Simulation summary

compound & space group & system & functional & remark & result \\
\hline
Sc4AgAl3 & #47 & - & LDA & - & DOS near E_F (about ±0.4 eV) 0.709 states/eV per atom \\
Ca3Au2Zn2Sb4 & P-3m1 & Lu substituting for Ca (12-fold site), 1 in 9 & PBEsol & - & DOS near E_F (about ±0.4 eV) 0.252 states/eV per atom \\
(11-20) Ca3STe2 surface & #164 & d_slab = 8.6 Å & PBEsol & - & surface energy σ 0.7 J/m² \\
HfWS4 & P21 & (100) surface, 11.3 Å film & HSEsol & - & ionisation energy 5.2 eV \\
PtSnS & #29 & - & MS0 & doubtful & directional harmonic mean hole mass ⟨1/m_h*⟩⁻¹ 0.378 m_0 \\
Ag8In3 & #12 & - & r2SCAN & - & mean atomic volume 19 Å³ per atom \\
MnAsSe2S2 & #2 & - & LDA & - & DOS near E_F (about ±0.4 eV) 0.353 states/eV per atom; spin polarisation in the vicinity of the Fermi level -18.41 %; largest atomic spin magnetic moment 2.615 μ_B \\
TiW4 & #87 & - & r2SCAN+SOC & - & DOS near E_F (about ±0.2 eV) 0.570 states/eV per atom \\